First-principles data

Compound & System & Theory & Remark & Vertical absorption energy for exciting a valence band electron to the defect at charge +2 [eV] \\
\hline
monoclinic HfO2 & lithium substituting for hafnium, N↑ − N↓ equivalent to 3 μB at q = +2 and 2 μB at q = +1 & HISS & the same atoms are lower as another defect; the spin is unsure; the host also self-traps holes; such values missed their lab check & 2.22 \\